First-principles data

Task: estimate the LDA result for a (1 0 0)-oriented K2Sn3Te5 surface in C2/m (6.8-Å-thick slab) (remark: doubtful: it includes the strain energy of another functional's geometry).
Answer: E_surf 0.22 J m⁻²

Q: What does optB86b-vdW give for PbCd3Se4 in Cm (remark: doubtful: it includes the strain energy of another functional's geometry)?
A: The formation energy from the elements is -0.48 eV/atom.

Q: What does HSEsol give for Pb substituting for Al in HfPdAgAl in F-43m (1 in 8)?
A: The density of states N(E) averaged over approximately EF ± 0.4 eV is 0.276 states/eV per atom.

Q: What does HSE12s give for a (1 1 0)-oriented Ca2Mg3La surface in P4/mmm (11.0-Å-thick slab)?
A: The WF is 3.02 eV.

Task: estimate the HSEsol result for a sheet of Y2CI2 in R-3m (1 layer).
Answer: computed band gap Eg 1.14 eV

Task: estimate the rMS-RPBEl result for Co2PdNi in P-6m2.
Answer: density of states N(E) averaged over approximately EF ± 0.2 eV 0.977 states/eV per atom, average vF 3.405 10⁵ m/s, electron spin polarization in an energy window around EF -68.46 % and largest local spin magnetic moment μ_spin 1.931 μ_B

Task: estimate the r2SCAN result for a neutral missing silicon atom (V_Si) in Ti2NbSi2 in P4/mbm (supercell size: 30 atoms).
Answer: mean outward relaxation of the nearest neighbours around the defect 0.000 Å and max. displacement of host atoms 0.048 Å

Task: estimate the mBEEF result for a (11-20)-oriented LaFe2Si surface in R3m (7.8-Å-thick slab).
Answer: net spin moment 0.97 μB/atom

Q: What does PBEsol give for a (001) slab of Mg3PdIn (~9 Å thick, indexed on the ordered crystal's axes, outermost In replaced by Sn)?
A: The mean nearest-neighbor separation is 2.713 Å, the thickness t measured between outermost atomic centres is 6.759 Å and the substituent–host nearest-neighbor distance in the film is 2.783 Å.

Q: What does r2SCAN give for a (0001) film of EuHg3 (about 8 Å thick) (remark: not the ground state)?
A: The WF is 3.75 eV.

Task: estimate the HISS+SOC result for the (001) surface of CsKO in C2/m (20.3 Å film) (remark: doubtful: it includes the strain energy of another functional's geometry).
Answer: E_surf 0.14 J m⁻²

Q: What does MACE-MPA-0 (machine-learned potential) give for Nb6Ta5Ti in Immm?
A: The formation energy from the elements is 0.01 eV/atom.